Computed values

a free-standing (101) film of 6 cation layers cut from anatase (I41/amd) TiO2, 2×1 cell, bare, doped with 1 Ca for Ti and 1 O vacancy per 39 Å² cell, dopants in the second cation layer; PBEsol on r2SCAN+rVV10 geometries (remark: not checked against measurements); solution energy (taking up rock-salt CaO and giving off rutile TiO2) 1.219 eV per Ca; change on doping in the vacuum-level step (face near the dopants minus far face) -0.03 eV